Ca3SnSe4 (#65) | HSE06 | calculated least direct gap: 2.42 eV | density: 4.31 g/cm³ | energy above competing phases: 36 meV/atom